- Ga7P3As4 [R3m], neutral Ga vacancy (site 5 of 7), 42-atom cell: HSE12s (remark: doubtful: the moment doesn't fit the electron count, so bands are partly filled on this k-mesh) calculated width of the largest electronic gap close to EF 0.867 eV, calculated energy separation between the highest filled and lowest empty states 0.000 eV, net spin magnetisation per cell 2.679 μB, highest spin magnetic moment among all atomic sites 0.452 μB
- AgCu4 [I4/mmm]: PET-OMAD-S (machine-learned potential) formation enthalpy 0.06 eV/atom
- Heusler Co2FeGe [Fm-3m]: r²SCAN+rVV10 DOS near EF (about ±0.4 eV) 0.251 states/eV per atom, highest spin magnetic moment among all atomic sites 3.138 μB
- Mg3Ga [Pmmn], neutral Mg vacancy (site 1 of 2), 32-atom cell: r2SCAN meta-GGA DOS near EF (about ±0.4 eV) 0.321 states/eV per atom
- ordered Mg0.5Cd0.5S0.5Te0.5 [I212121], arsenic replacing sulfur (As_S), 1 of 8 replaced: mBEEF (remark: doubtful: it includes the strain energy of another functional's geometry) substitutional energy 2.53 eV
- CuIr4 [I4/m], (101) surface plane, d_slab = 9.6 Å: SCAN+rVV10 (remark: doubtful: it includes the strain energy of another functional's geometry) surface energy σ 3.37 J/m^2
- S [P32], substitutional beryllium atom (Be_S) (site 1 of 2), 1 of 27 replaced: r²SCAN+D3(BJ) calculated width of the largest electronic gap close to EF 1.917 eV, calculated energy separation between the highest filled and lowest empty states 1.917 eV; vs lab value: undoped S (Fddd): band gap = 2.5 eV
- ReSeTe, arsenic replacing selenium (As_Se) (site 1 of 2) in a sheet, 1 of 12 replaced: r2SCAN meta-GGA lattice parameter along the a axis 6.858 Å, unit cell dimension b 7.026 Å, thickness between the outermost atoms 3.820 Å, average distance from the dopant site to its 3 nearest neighbors 2.500 Å, relative change in area per atom -0.268 %
- Nb4CoRu3Al2 [C2]: HSE06 hybrid DFT mean atomic volume 15.6 A^3/atom
- MgTiZr2 [P4/mmm], (110) surface plane, d_slab = 4.3 Å: SOGGA (remark: doubtful: it includes the strain energy of another functional's geometry) surface energy σ 1.59 J/m^2
- CoMg2Sc2 [I4/mmm], (110) surface plane, d_slab = 8.8 Å: r2SCAN meta-GGA surface energy σ 1.24 J/m^2
- ordered Sn0.8Ge0.2S0.8Se0.2 [Cm], neutral germanium interstitial (Ge_i), 30-atom supercell: HSE06 hybrid DFT calculated energy separation between the highest filled and lowest empty states 0.000 eV
- cubic BiRb3 [Fm-3m], (110) surface plane, d_slab = 15.8 Å: r2SCAN meta-GGA ionization potential 2.55 eV
- Al8Cu2Ni3Rh3 [P4/mmm]: vdW-DF2 DOS near EF (about ±0.4 eV) 0.383 states/eV per atom
- BaCa2PtSr [P2/m]: HSEsol DOS near EF (about ±0.4 eV) 0.663 states/eV per atom
- NiP2Zr2 [P63/mmc], (11-20) surface plane, d_slab = 7.5 Å: r²SCAN+rVV10 surface energy σ 2.35 J/m^2